Calculated properties

At the RPBE//r²SCAN+rVV10 level, the reaction Hf* + 2 BF3(g) → [2 B in Hf's place, with 2 F adsorbed]* + HfF4(g) at a top Hf atom (originally bonded to 6 O) on bare m-HfO2(-111) surface (1.31 nm² cell) (remark: not checked against measurements) shows a ΔE of the conversion reaction of -1.45 eV.
According to hybrid DFT (HSE06), an arsenic-on-oxygen substitution (As_O) in low quartz (silica) (net spin 1 μB at charge 0 and 0 μB at charge -1) (remark: a lower state was found) has a (0/-) CTL above the VBM of 5.15 eV and a (0/-) CTL below the CBM of 2.67 eV.
At the DFT (r2SCAN) level, a Ga atom (bonded to 4 O; 3.10 Å from the defect) at interstitial H (charge -1; as H on metal; nearest metals In at 1.9 Å, Zn at 1.9 Å, In at 2.3 Å, Ga at 3.1 Å and In at 3.3 Å) in low-density a-InGaZnO4 (ρ = 4.75 g/cm³) (remark: not checked against measurements; a learned potential made the glass; usually not the lowest form at this charge; includes a lasting rearrangement of the glass; without the cell's charged background, about 0.2 eV higher per unit of positive charge; with the core hole its sign may differ) shows an initial-state Ga 1s binding energy relative to the average for gallium in the defect-free film of -0.76 eV and a ΔE_B(Ga 1s, initial state) with respect to the same site in the defect-free cell of -0.06 eV.
According to HSE06-D3//r²SCAN+rVV10, 1,3-dimethylimidazol-2-ylidene adsorbed on Si(100)-(2×1), with one OH and one H on each dimer, and every OH on the same side of the row (coverage 0.85 per nm², intact) (remark: not checked against measurements; at best metastable, as a reacted form is lower in r2SCAN+rVV10) has an E_slab+ads − E_slab − E_ads,free of -1.02 eV.
At the harmonic transition-state theory on rev-vdW-DF2 level, the reaction SiH2I2* → SiH2I* + I* on Mo(321) (remark: this method missed its lab check on barriers; it probably has a faster way to split; no saddle, as the path falls straight to the products; a reactant or product has no intact minimum; further bonds break past the saddle) shows a log10 k_b (s⁻¹ per site, unit coverages) at 300 °C of 12.6.
At the harmonic transition-state theory on RPBE//rev-vdW-DF2 level, the transfer of one hydrogen atom from SiH2I2* to the surface, leaving SiHI2*, on Ni/Si-terminated NiSi(111) with Si preadsorbed at an areal density of 2.6 nm⁻² (1.16 nm² cell) (remark: DFT didn't follow the whole path; the reactant is unbound in this method, so this means little) shows a log10 of the forward rate coefficient in s⁻¹ at 200 °C of 7.0, a log10 of the forward rate coefficient in s⁻¹ at 300 °C of 7.8 and a log10 of the forward rate coefficient in s⁻¹ at 400 °C of 8.4.
At the DFT (r2SCAN) level, a germanium-on-nitrogen substitution (Ge_N) in β-silicon nitride (P6_3/m, no. 176) (on the N site with 3 Si neighbours at a mean 1.74 Å, net spin 1 μB at charge 0 and 0 μB at charge -1, in a metastable form at charge 0) (remark: one charge is never the lowest (negative U); it has rearranged away from the named sites; other motions may carry the capture; one vibration describes it poorly; such barriers missed their lab check, and real ones can be far lower) shows a Marcus barrier for hole capture in charge state -1 of 0.10 eV.